zinc-blende GeSi (F-43m), Cd on Si's site, ordered model, charge -2 by HSE06 → distance between Cd and its 4 nearest Ge neighbours 2.50 Å, Cd–Ge bond-stretching force constant (4 nearest Ge neighbours) 7.1 eV/Å²